[an independent-particle absorption spectrum (r2SCAN, shifted to HSE06's gap)] ordered Cd0.5Zn0.5SiAs2 (I-4): calculated absorption onset relative to the band gap = 0.13 eV, birefringence (λ = 589 nm) = 0.055, refractive index at a wavelength of 589 nm = 3.81